DFT results

crystal  system  functional  remark  ⁷¹Ga C_Q [MHz]  quadrupole asymmetry parameter η
amorphous InGaZnO4 (cooled at 270 K/ps)  Ga atom (bonded to 4 O; 3.63 Å from the defect) at an O vacancy holding two H (charge 0; as two H on metals; the missing O was bonded to 3 Zn; nearest metals Zn at 1.6 Å, Zn at 2.1 Å, Zn at 2.3 Å, Zn at 3.1 Å and In at 3.7 Å)  DFT-r2SCAN  such values missed their lab check; a learned potential made the glass; the sign means little, as η is near 1  13.0  0.94